According to r²SCAN+rVV10, Ca4ZnAg in I422 (remark: doubtful: the cell and its end members may not have kept one structure) has a mixing enthalpy with respect to I4/mcm Ca2Ag and I4/mcm Ca2Zn of 3.39 meV per atom.